Calculated properties

## Rb2HgO (#8)
r2SCAN+rVV10 results
conduction-band density-of-states effective mass: 2.2 m_e
Nc at 300 K: 8e+19 cm^-3
ΔE to next CB: 2.26 eV
hole effective mass mh*: 1.9 m_e
hole DOS mass mdh: 4.5 m_e
effective density of states at the valence band edge at 300 K: 2.4e+20 cm^-3

## calcium phosphide (#12)
r2SCAN+rVV10 results
conduction-band density-of-states effective mass: 3.6 m_e
Nc at 300 K: 1.7e+20 cm^-3
ΔE to next CB: 0.02 eV
hole effective mass mh*: 1.5 m_e
hole DOS mass mdh: 3.8 m_e
effective density of states at the valence band edge at 300 K: 1.8e+20 cm^-3

## Fr3Ca2I2Cl5 (#139)
r2SCAN+rVV10 results
conduction-band density-of-states effective mass: 0.34 m_e
Nc at 300 K: 4.9e+18 cm^-3
ΔE to next CB: 0.04 eV
hole effective mass mh*: 2.1 m_e
hole DOS mass mdh: 11 m_e
effective density of states at the valence band edge at 300 K: 8.9e+20 cm^-3

## TlScSeS (#160)
r2SCAN+rVV10 results
conduction-band density-of-states effective mass: 1.4 m_e
Nc at 300 K: 4.4e+19 cm^-3
ΔE to next CB: 0.81 eV
hole effective mass mh*: 0.34 m_e
hole DOS mass mdh: 0.43 m_e
effective density of states at the valence band edge at 300 K: 7.1e+18 cm^-3

## Na5FeCl8 (Cmmm)
r2SCAN+U+rVV10 results
conduction-band density-of-states effective mass: 22 m_e
Nc at 300 K: 2.7e+21 cm^-3
energy distance to the next-lowest conduction band with the same spin orientation: 0.00 eV
hole effective mass mh*: 10 m_e
hole DOS mass mdh: 6.5 m_e
effective density of states at the valence band edge at 300 K: 4.2e+20 cm^-3

## KCu4AsS4 (P21)
r2SCAN results
conduction-band density-of-states effective mass: 1.5 m_e
Nc at 300 K: 4.8e+19 cm^-3
ΔE to next CB: 0.24 eV
hole effective mass mh*: 2.0 m_e
hole DOS mass mdh: 2.8 m_e
effective density of states at the valence band edge at 300 K: 1.2e+20 cm^-3

## Sr2Bi2O5 (#11)
r2SCAN results
conduction-band density-of-states effective mass: 1.8 m_e
Nc at 300 K: 5.8e+19 cm^-3
ΔE to next CB: 0.15 eV
hole effective mass mh*: 1.3 m_e
hole DOS mass mdh: 3.8 m_e
effective density of states at the valence band edge at 300 K: 1.8e+20 cm^-3

## TlAgThSe3 (#63)
r2SCAN+rVV10 results
conduction-band density-of-states effective mass: 0.83 m_e
Nc at 300 K: 1.9e+19 cm^-3
ΔE to next CB: 0.19 eV
hole effective mass mh*: 1.6 m_e
hole DOS mass mdh: 2.5 m_e
effective density of states at the valence band edge at 300 K: 9.8e+19 cm^-3

## Rb2TlSbF6 (#146)
r2SCAN results
conduction-band density-of-states effective mass: 1.8 m_e
Nc at 300 K: 6.1e+19 cm^-3
ΔE to next CB: 0.42 eV
hole effective mass mh*: 1.9 m_e
hole DOS mass mdh: 1.8 m_e
effective density of states at the valence band edge at 300 K: 6e+19 cm^-3

## Fe(BC4N4)2·2H2O (#122)
r2SCAN+rVV10 results
conduction-band density-of-states effective mass: 16 m_e
Nc at 300 K: 1.6e+21 cm^-3
energy distance to the next-lowest conduction band with the same spin orientation: 0.00 eV
energy separation to the opposite-spin conduction band minimum: 1.15 eV
hole effective mass mh*: 9.6 m_e
hole DOS mass mdh: 4.1 m_e

## Rb2NaSbCl6 (#225)
r2SCAN+rVV10 results
conduction-band density-of-states effective mass: 1.6 m_e
Nc at 300 K: 5.1e+19 cm^-3
ΔE to next CB: 0.74 eV
hole effective mass mh*: 2.5 m_e
hole DOS mass mdh: 8.5 m_e
effective density of states at the valence band edge at 300 K: 6.2e+20 cm^-3

## Ba3PtO4 (#139)
r2SCAN results
conduction-band density-of-states effective mass: 3.0 m_e
Nc at 300 K: 1.3e+20 cm^-3
ΔE to next CB: 0.80 eV
hole effective mass mh*: 4.6 m_e
hole DOS mass mdh: 12 m_e
effective density of states at the valence band edge at 300 K: 9.8e+20 cm^-3

## CsCaSb (#129)
r2SCAN+rVV10 results
conduction-band density-of-states effective mass: 0.54 m_e
Nc at 300 K: 9.8e+18 cm^-3
ΔE to next CB: 0.15 eV
hole effective mass mh*: 3.3 m_e
hole DOS mass mdh: 8.9 m_e
effective density of states at the valence band edge at 300 K: 6.6e+20 cm^-3

## CsPbHoBr6 (#149)
r2SCAN+rVV10 results
conduction-band density-of-states effective mass: 2.1 m_e
Nc at 300 K: 7.6e+19 cm^-3
ΔE to next CB: 0.15 eV
hole effective mass mh*: 5.4 m_e
hole DOS mass mdh: 5.7 m_e
effective density of states at the valence band edge at 300 K: 3.4e+20 cm^-3

## KGa2Cl7 (#33)
r2SCAN+rVV10 results
conduction-band density-of-states effective mass: 0.62 m_e
Nc at 300 K: 1.2e+19 cm^-3
ΔE to next CB: 0.40 eV
hole effective mass mh*: 20 m_e
hole DOS mass mdh: 13 m_e
effective density of states at the valence band edge at 300 K: 1.2e+21 cm^-3

## potassium lead chloride (#14)
r2SCAN+rVV10 results
conduction-band density-of-states effective mass: 3.3 m_e
Nc at 300 K: 1.5e+20 cm^-3
ΔE to next CB: 0.00 eV
hole effective mass mh*: 2.3 m_e
hole DOS mass mdh: 3.2 m_e
effective density of states at the valence band edge at 300 K: 1.4e+20 cm^-3